CsScHf$_3$N$_5$ in #160 (nonmagnetic calculation) was studied in r²SCAN+rVV10, where its crystal density equals 9.58 g/cm³, its cohesive energy equals 6.69 eV atom⁻¹ and its D(E$_F$) equals 0.136 per eV per atom. Within r2SCAN, LuTiO$_3$ in #148 (remark: the magnetic order is undecided) is found to have a largest site-resolved magnetic moment of 0.66 μ_B, a magnetisation μ$_{0M}$ of 0.19 T and an E(lowest non-FM order) − E(FM) of 0.0 meV per magnetic atom. Within r²SCAN+rVV10, Tl$_3$NdSe$_3$ in #11 is found to have a volume per atom of 33.0 Å3/atom. Ca2PN3 in Cmce was studied in r2SCAN, where its optical dielectric constant calculated with r2SCAN equals 4.77. Within r2SCAN, Tm$_2$TeO$_6$ in #150 is found to have a volume per atom of 13.1 Å3/atom. potassium metaaluminate (KAlO$_2$) in #122 was studied in r2SCAN, where its crystal density equals 2.84 g/cm³ and its cohesive energy equals 5.34 eV atom⁻¹. Ga$_4$SbP$_3$ in #186 was studied in the study of doping limits (r²SCAN+rVV10, against HSE06's band edges), where its lowest Fermi level attainable by p-type doping, referenced to the VBM equals -0.95 eV and its n-type doping limit below the conduction band minimum equals -0.37 eV. Mg$_2$CrV$_6$O$_{12}$ in #9 was studied in HSE06, where its crystal density equals 4.41 g/cm³ and its E$_{compound}$ − E$_{competing}$ phases equals 36 meV/atom. A (0001) slab of bismuth scandium oxide (BiScO$_3$) in #148 was studied in r2SCAN, where its IP equals 4.79 eV. RbLi2Bi3Se6 in C2/m was studied in G0W0@r²SCAN, where its computed E$_g$^QP (G₀W₀) equals 1.95 eV. ScH$_2$Br in #14 was studied in an optimally tuned hybrid (PBE-based), where its tuned short-range exact-exchange mixing parameter equals 28.5 % and its spread of the Wannier function used for tuning equals 1.65 Å². CuP15 in P21/m was studied in r2SCAN, where its E$_{form}$ equals -0.03 eV atom⁻¹. Within r2SCAN, the V$_{24}$Si$_{24}$SbAs$_{22}$Te (001) surface in #99 is found to have a surface energy of 0.81 J m⁻². RuSi in P4/nmm was studied in r²SCAN+rVV10, where its net spin moment equals 0.00 μB per atom. Na$_3$AlO$_2$ in #164 was studied in r2SCAN, where its volume per atom equals 14.8 Å3/atom. Pd$_3$Au$_3$Zn$_2$Al$_4$ in #1 was studied in r2SCAN, where its net spin moment equals 0.00 μB per atom.